Computed values

* CoCr4Te8 [P-3m1]: r²SCANh calculated density 6.50 g cm⁻³
* VMoS4F [C2/m]: r²SCAN+rVV10 calculated density 3.80 g cm⁻³, signed distance to the hull of all other phases (positive above) 84 meV/atom, crystal binding energy relative to isolated atoms 4.73 eV atom⁻¹, DOS at E_F 0.13 per eV per atom
* Au3VO4 [P-3m1]: DFT (r2SCAN) calculated density 8.11 g cm⁻³, signed distance to the hull of all other phases (positive above) 181 meV/atom
* ZnHf2O5 [Cmc21]: DFT (r2SCAN) calculated density 9.13 g cm⁻³, signed distance to the hull of all other phases (positive above) 26 meV/atom, crystal binding energy relative to isolated atoms 6.78 eV atom⁻¹